r2SCAN predicts that Ba2AlInO5 in Fmm2 (remark: doubtful: the cell and its end members may not have kept one structure) has an energy of mixing from Ba2In2O5 and Ba2Al2O5 in the I-42m structure of -9.041 meV/atom.